Calculated properties

According to phonons alone in PBEsol, with the spins held in order, at 300 K, Fe4CoAl2 (I4/mmm) has a phonon-limited resistivity at 300 K of 32.13 μΩ cm and a phonon-limited mean free path of electrons at 300 K of 6.0 nm.

At the the Boltzmann equation for a metal (on r²SCAN's electron-phonon coupling, with PBEsol's spin-orbit correction) level, ordered Hf₀.₁₂₅Zr₀.₈₇₅ (P-6m2) (spin-orbit: if heavy) shows a phonon-limited resistivity at 300 K of 43.94 μΩ cm, a phonon-limited resistivity at 300 K along the best direction in r2SCAN, with any correction for spin-orbit coupling of 42.24 μΩ cm, a ratio of the highest to the lowest resistivity by direction in r2SCAN, with any correction for spin-orbit coupling of 1.06, a mean free path of electrons at 300 K in r2SCAN, with any correction for spin-orbit coupling of 4.1 nm, a Drude lifetime of the electrons at 300 K in r2SCAN, with any correction for spin-orbit coupling of 7.7 fs and a resistivity at 300 K of a square wire 8 nm wide in r2SCAN, with any correction for spin-orbit coupling of 59.9 μΩ cm.

At the phonons alone in r²SCAN, at 300 K level, Nb₃AlC₂ (P6₃/mmc) (spin-orbit: if heavy) shows a phonon-limited resistivity at 300 K of 57.93 μΩ cm and a mean free path of electrons at 300 K in r2SCAN, with any correction for spin-orbit coupling of 6.3 nm.

At the phonons alone in PBEsol, with the spins held in order, at 300 K level, Sc3Fe7B2 (P63/mmc) shows a phonon-limited resistivity at 300 K of 49.70 μΩ cm and a phonon-limited mean free path of electrons at 300 K of 3.4 nm.